Simulation summary

| Formula | Space group | System | Functional | Remark | EA [eV] | expt. |
|---|---|---|---|---|---|---|
| HfO2 | P42/nmc | (100) surface, 5.3 Å film | WC | - | 2.08 | HfO2 (phase not stated): electron affinity = 2.7 eV |
| CsTl4I5 | Immm, no. 71 | (100) surface, 9.9 Å thick layer | GGA-PBEsol | - | 2.49 | - |
| HfPtS3Se | Pm, no. 6 | ultrathin sheet, 1L | HSE06+D3 | doubtful | 4.96 | - |
| In2AlPAs2 | I-4m2, no. 119 | (100) surface, 8.3 Å thick layer | TPSS | - | 3.89 | - |
| In3Al2As4Sb | Imm2 | (010) surface, 4.3 Å film | GGA-PBEsol | - | 3.70 | - |
| scheelite-type lithium scandium tetrafluoride | - | (001) surface, 12.5 Å thick layer | r²SCAN | - | 2.99 | - |
| Nb3ReSe8 | Cm, no. 8 | ultrathin sheet, 1L | r²SCAN | - | 5.33 | - |
| CaAgAsO4 | I-4, no. 82 | (100) surface, 11.1 Å thick layer | vdW-DF2 | - | 4.18 | - |